First-principles data

Calculations on the reaction Mo(NtBu)2(NMe2)2 → Mo(NtBu)2(NMe2)* + NMe2* (Mo(NtBu)2(NMe2)2 = bis(tert-butylimido)bis(dimethylamido)molybdenum) at a full inhibitor layer of butanethiol (bound by BuSH → C4H9* + S* + ½ H2; 2.7 per nm²), less one molecule per cell, on bare W(110) slab (10 Pa gas pressure, 1.48 nm² cell) with transition-state theory on optB88-vdW//r²SCAN+rVV10 (remark: not checked against measurements; with estimated vibrations) yield a Arrhenius activation energy of the reaction from the adsorbed state (250 °C) of 0.58 eV, a log10 of the rate constant of the reaction from the adsorbed state in s⁻¹ (250 °C) of 3.6, a log10 of the reverse rate constant in s⁻¹ (250 °C) of 10.8 and a log10 of the forward rate per site in s⁻¹, ignoring the reverse reaction (250 °C) of -0.6.
With TASK on r²SCAN geometries, we obtain for 4H-SiC (space group P6₃mc) with 0.781% of the Si atoms replaced by Sn (3.8×10²⁰ cm⁻³) (neutral dopant in a periodic supercell, hexagonal site with 4 C neighbors, undoped r2SCAN lattice parameters, 3m site symmetry, without SOC) (remark: the same calculation in HSE06 missed its lab check; another form is close in energy, and other methods may prefer it) a computed change in the band gap on doping (between the host-like band edges) of 0.000 eV.
Calculations on palladium at the aluminum position in corundum (alumina) (M_tot = 2 μ_B at q = -1, M_tot = 1 μ_B at q = -2) with r²SCAN (remark: such values missed their lab check) yield an emission width at 0 K (hole capture at charge -2) of 0.65 eV.
With HSE06 on r²SCAN geometries, we obtain for an O atom (bonded to 1 In, 1 Ga and 2 Zn; 2.87 Å from the defect) at interstitial H (charge +1; as a hydroxyl; nearest metals Zn at 2.5 Å, Zn at 2.5 Å, In at 2.6 Å, Zn at 2.7 Å and Ga at 3.1 Å) in amorphous InGaZnO4 (a-InGaZnO4) (remark: such values missed their lab check; a learned potential made the glass; includes a lasting rearrangement of the glass; the sign means little, as η is near 1) a quadrupole coupling C_Q of ¹⁷O of 2.15 MHz.
With PBE0-D3(BJ)/SMD//B3LYP-D4, we obtain for HF2⁻ attack on a GeH2(SiH3)-OH cluster representing SiGe with Ge–O bond rupture in aqueous medium (3 additional explicit waters, etchant concentration 1 mol/L, associative mechanism, alternative to the lowest-energy path located) (remark: this method missed its lab check; rough, as a constrained structure stands in for a saddle) a Gibbs energy barrier at 25 °C (largest rise from the reactants or any minimum reached first) of 52.7 kJ/mol.
With binary-encounter-Bethe (BEB) theory on Hartree-Fock orbitals with an ωB97M-V threshold, we obtain for gaseous SH (name: sulfanyl radical) (remark: not checked against measurements) an electron energy at the peak of the ionization cross section of 62 eV.
Calculations on W at the bcc Mo Σ19(116)[1-10] STGB (Mo-site substitution, solute areal density 3.27 nm⁻²) with r²SCAN (remark: the solute's site lies off the boundary plane) yield a shortest W-Mo distance of 2.68 Å, a Bader charge of the W solute of -0.13 e and an expansion normal to the boundary, relative to the clean one of 0.00 Å.
With r²SCAN+rVV10, we obtain for the reaction Hf-N + H2O → Hf-OH + H-N of one molecule with one Hf-N bond in non-crystalline Hf2Si2O5N2 (at one 2.12 Å bond picked as typical, with the attacked Hf bonded to 3 O and 2 N, and the leaving N to 1 Si and 2 Hf at angles of 99° and 135° to the bond, with the molecule beside it, before it reacts) (remark: a learned potential made the glass) a Bader charge of the attacked Hf of 2.57 e, a Bader charge of the leaving N of -1.91 e, a Bader charge of the molecule's O of -1.33 e and a Bader charge of the transferred H of 0.63 e.
With harmonic transition-state theory on rev-vdW-DF2, we obtain for the reaction of adsorbed hfac with adsorbed NH3 to give adsorbed Hhfac and adsorbed NH2 on Ru(0001) (Hhfac: hexafluoroacetylacetone (enol), hfac: hexafluoroacetylacetonate) (remark: this method missed its lab check on barriers; a lower minimum lies just before the saddle) a log10 of the forward rate constant in s⁻¹ (200 °C, per site at unit coverages) of 3.5, a log10 of the forward rate constant in s⁻¹ (300 °C, per site at unit coverages) of 5.0 and a log10 of the forward rate constant in s⁻¹ (400 °C, per site at unit coverages) of 6.0.
With r²SCAN+rVV10, we obtain for the reaction Si-H + H2O → Si-OH + H2 of one molecule with one Si-H bond in amorphous Si44N62H26 (a model of SiN:H at 20 at.% H concentration) (at one 1.47 Å bond picked as typical, with the attacked Si bonded to 1 H and 3 N, and the leaving H to 1 Si, at the transition state) (remark: the glass is a bond-switching model) a Bader charge of the attacked Si of 3.06 e, a Bader charge of the leaving H of -0.50 e, a Bader charge of the molecule's O of -1.38 e and a Bader charge of the transferred H of 0.43 e.
Calculations on a fluorine interstitial in titanium nitride in Fm-3m (lowest-energy site, F coordinated by 4 Ti and 4 N, F from HF with H2 as by-product) with r²SCAN+rVV10 on rescaled r²SCAN geometries (remark: not checked against measurements) yield a solution energy (without zero-point energy) of 5.12 eV and a solution energy (with zero-point energy from r2SCAN) of 5.11 eV.
Calculations on gaseous c-C3H6⁺ (doublet, cation of: cyclopropane) with ωB97X-D3(BJ) yield a least positive Hirshfeld charge on one CH2 group of 0.23 e, a most positive Hirshfeld charge on one CH2 group of 0.38 e, a lowest Hirshfeld spin population on one CH2 group of 0.12 and a highest Hirshfeld spin population on one CH2 group of 0.44.
With r²SCAN+rVV10, we obtain for SiF4 on fluorinated monoclinic HfO2(-111) with 18.3 F/nm² (associative (non-dissociative) adsorption at 0.76 nm⁻²) (remark: not checked against measurements; the surface is metastable, as it has a lower form) an adsorption energy (negative if bound) of -0.47 eV.
With r²SCAN+rVV10, we obtain for the reaction [C5H7O2]* + HfCl4 → Cl* + [C5H7O2]HfCl3 at a full inhibitor layer of acetylacetone (enol) (bound by Hacac + NH2* → C5H7O2* + NH3; 3.4 per nm²), less one molecule per cell, on amorphous Si3N4 with 4.3 NH2 and 4.3 NH per nm² (1.16 nm² cell) (remark: not checked against measurements; its edge-sharing tetrahedra may be unusually reactive; one patch of a glass that a learned potential made; the separated products may be too high; the slab has a lower form) a reaction energy (from the separated reactants to the separated products) of -0.30 eV.
With r²SCAN+rVV10, we obtain for Co_5 on clean TiC(100) (minimum-energy surface-parallel geometry) a shortest Co-Co distance within the cluster of 2.20 Å, a shortest distance to a surface C atom of 1.83 Å, a net Bader charge on the cluster of 0.55 e, a net Hirshfeld spin moment on the cluster of 10.2 μB and an adhesion energy against the free cluster frozen in this shape (positive if bound) of 10.58 eV.
Calculations on a Si atom (bonded to 1 O at 1.65 Å and 3 Si at 2.33 to 2.50 Å; 2.5 Å from the defect's centre; 2.4 Å into the Si from the interface) at interstitial H (charge -1; at the interface) in a stack of SiO2 on Si(001) (model 2) with HSE06 ΔSCF (remark: atoms' shifts narrowly missed their lab check; one small model of the interface; the frozen core made Si's shifts 12% too large in test molecules) yield a core-level Si 2p binding-energy shift (relative to the mean line inside the Si without the defect) of -0.27 eV.
Calculations on the band of the N-H stretch of hydrogen-bonded NH bonded to Al and Hf (one mode per cell) at the reacting site after the step N-H* + HfCl4 → N-HfCl3* + HCl on AlN(10-10), with one NH2 on each top Al and one H on each top N (0.9 nm² cell) with PBEsol (remark: the product may have lower forms) yield a harmonic wavenumber of 2995 cm-1.
Calculations on H atom transfer from adsorbed CHOH to the Al-terminated θ-CuAl2(001) surface, leaving HCO* with rev-vdW-DF2 (remark: not checked against measurements) yield a reaction energy (each species adsorbed separately) of -0.43 eV.
With r²SCAN+rVV10//rev-vdW-DF2, we obtain for the reaction NbCp(CO)4(g) + Si2H6(g) → NbSi2(s) + 5/3 CH3CCH(g) + 4 CO(g) + 13/6 H2(g) (remark: this method missed its lab check, putting depositions too far uphill) an electronic reaction energy of 4.22 eV, a reaction free energy with each gas at 1 bar (200 °C) of 0.08 eV, a reaction free energy with each gas at 1 bar (300 °C) of -0.72 eV and a reaction free energy with each gas at 1 bar (400 °C) of -1.51 eV.
With optB88-vdW//rev-vdW-DF2, we obtain for an adlayer of SiH on Co(0001) (0.85 nm² cell) (remark: not checked against measurements) a mean formation energy per adsorbate (1.2 per nm², against SiH4(g) and H2(g)) of -0.88 eV, a mean formation energy per adsorbate (9.4 per nm², against SiH4(g) and H2(g)) of -1.12 eV, a mean formation energy per adsorbate (11.8 per nm², against SiH4(g) and H2(g)) of -0.92 eV, a mean formation energy per adsorbate (14.1 per nm², against SiH4(g) and H2(g)) of -0.77 eV, a mean formation energy per adsorbate (15.3 per nm², against SiH4(g) and H2(g)) of -0.67 eV and a mean formation energy per adsorbate (18.8 per nm², against SiH4(g) and H2(g)) of 0.01 eV.
With r²SCAN+rVV10, we obtain for GaF3 on α-cristobalite SiO2(101) with 4.9 single silanols per nm² (associative (non-dissociative) adsorption at 0.61 nm⁻²) a net Bader charge on the adsorbate of -0.09 e and a vacuum level shift on adsorption of 0.48 eV.
With ωB97X-D3(BJ), we obtain for gaseous SiF(OH) (name: fluoro(hydroxo)silicon) a Si-F distance of 1.625 Å, a Si-O distance of 1.641 Å and a F-Si-O angle of 101 degrees.
With harmonic transition-state theory on rev-vdW-DF2, we obtain for CHCHCHCHCHCH_ad → CHCHCHCHCHC_ad + H_ad on Al-terminated γ-TiAl (110) (remark: this method missed its lab check on barriers) a log10 of the forward rate constant in s⁻¹ (200 °C) of 8.6, a log10 of the forward rate constant in s⁻¹ (300 °C) of 9.4, a log10 of the forward rate constant in s⁻¹ (400 °C) of 10.0 and a log10 of the backward rate constant in s⁻¹ (300 °C, per site at unit coverages) of 3.4.
Calculations on gaseous SiCl(NMe2)2 (name: chlorobis(dimethylamido)silicon) with ωB97M-V//ωB97X-D3(BJ) yield a Si 3p share of the orbital emptied by vertical ionization of 35 %, a N 2p share of the orbital emptied by vertical ionization of 20 %, a Si 3s share of the orbital emptied by vertical ionization of 20 %, a Cl 3p share of the orbital emptied by vertical ionization of 11 %, a share of the orbital emptied by vertical ionization that lies outside the free atoms' occupied shells of 4 % and a root-mean-square radius of the orbital emptied by vertical ionization of 1.9 Å.
With r²SCAN+rVV10, we obtain for the reaction SiH4(g) → SiH3* + H* (dissociative adsorption) at the two atoms of one dimer (bare Ge and bare Ge) on clean Si0.5Ge0.5(001)-2×1, strained to the lattice of Si (−2.0%) (2.36 nm² cell) (remark: not checked against measurements; one random arrangement of the alloy) an adsorption energy before reaction (negative if bound) of -0.34 eV and a reaction energy (from the separated reactants to the product) of -1.53 eV.
With optB88-vdW//rev-vdW-DF2, we obtain for the reaction AlH2Cl* → AlH2* + Cl* on Al/Ir-terminated IrAl(110) (remark: this method puts whole depositions too far uphill; a bond is so stretched that an adsorbate may be little more than its pieces) a reaction energy (each species adsorbed separately) of 0.79 eV.
Calculations on tetragonal (P42/nmc) Hf0.5Zr0.5O2 with Ni on 9.38% of the cation sites and compensating vacancies on 4.69% of the O sites (stress-free, one quasi-random Zr15Hf14Ni3O61 cell) with PBEsol (remark: not checked against measurements; the tetragonal cell is distorted, and is tetragonal only on average) yield a computed band gap (counting any defect levels) of 1.14 eV.
With transition-state theory on ωB97M(2)//PBE0-D3(BJ), we obtain for the gas-phase reaction ZrCl3(OEt) → ZrCl3(OH) + C2H4 (remark: not checked against measurements) a log10 of the high-pressure rate constant in s⁻¹ (200 °C) of -14.2, a log10 of the high-pressure rate constant in s⁻¹ (300 °C) of -9.3 and a log10 of the high-pressure rate constant in s⁻¹ (400 °C) of -5.8.
Calculations on one Ne atom in Si32C16O48H32 model of organosilicate glass (SiCOH) in which one bridge in four is CH2 (at rest in the deepest energy well of a single cell, centered 2.53 Å from the closest atom of the undisturbed matrix, with a closest contact of 2.58 Å between Ne and H) with r²SCAN+rVV10 (remark: the glass is a bond-switching model) yield a Bader charge of Ne of -0.02 e, a largest displacement of an atom of the glass of 0.07 Å and a strain energy of the glass of 0.00 eV.
Calculations on the Ga(SiH3)⁺ + SiH3 dissociation channel of isolated Ga(SiH3)2⁺ with ωB97M-V//ωB97X-D3(BJ) (remark: not checked against measurements) yield a dissociation energy at 0 K of 2.66 eV.
With r²SCAN, we obtain for the FeB-type TiSi(010) / 4 atomic planes of hcp Ru(0001) / FeB-type TiSi(010) junction (bottom-up layer order, 3:15:3 surface meshes in the common cell, largest strain 2.1%, in-plane misorientation of close-packed rows 8° between layers 1 and 2 and 8° between layers 2 and 3) (remark: an idealized interface; a lower structure may exist) a net Bader charge per area of the lower TiSi of 5.1 e/nm², a net Bader charge per area of the Ru of -10.2 e/nm² and a net Bader charge per area of the upper TiSi of 5.1 e/nm².
With HSE06 (relaxed in HSE06), we obtain for oxygen interstitial (O_i) in amorphous Ga-Zn oxide with Ga:Zn = 1:5 (site optimized at q = 0 to a peroxide unit, with Zn neighbors 2.03, 2.04 and 2.06 Å from one O and 1.93 and 2.10 Å from the other) (remark: a learned potential made the glass; not checked against measurements, and a related check on crystals missed; the RPA puts such levels lower in energy; one site in one model) a transition level below conduction band (0/-2) of 0.93 eV.